Calculated properties

formula & space group & case & theory & remark & result \\
\hline
Re3N & P-6m2 & - & r2SCAN with spin–orbit coupling & not checked against measurements & product ρλ of resistivity and mean free path (constant mean free path, along a) 10.5 ×10⁻¹⁶ Ω m²; product ρλ of resistivity and mean free path (constant mean free path, along c) 6.39 ×10⁻¹⁶ Ω m²; product ρλ of resistivity and mean free path (constant mean free path, averaged over directions) 8.63 ×10⁻¹⁶ Ω m² \\
a-InGaZnO4 at a low density of 4.75 g/cm³ & - & O atom (bonded to 1 In, 1 Ga and 1 Zn at 1.78 to 2.05 Å), defect-free, quenched sample 3 & HSE06 on r2SCAN geometries & such values missed their lab check; a learned potential made the glass & quadrupole coupling C_Q of ¹⁷O 4.89 MHz \\
subsurface interstitial H under the Ni/Si-terminated NiSi(111) surface & - & axes b < a < c, 1.3 H atoms/nm², most stable site up to 2.15 Å deep & rev-vdW-DF2 & this method missed its lab check on pure metals & absorption energy (H taken from gaseous ½ H2, negative if exothermic) 0.65 eV; energy relative to H on the surface 1.27 eV \\
amorphous HfO2 with 6.7 OH/nm² & - & reaction O-H* + HfI4 → O-HfI3* + HI at a full inhibitor layer of aniline (bound by aniline + OH* → C6H6N* + H2O; 4.2 per nm²), 1.19 nm² cell & rev-vdW-DF2//r2SCAN+rVV10 & not checked against measurements; a higher saddle may lie on the way; one patch of a glass that a learned potential made & transition-state energy (relative to the separated reactants) 2.35 eV; activation barrier (from the adsorbed state) 2.84 eV; shift of the transition-state energy by the inhibitor (inhibited less uninhibited surface, each at its best site) 4.08 eV \\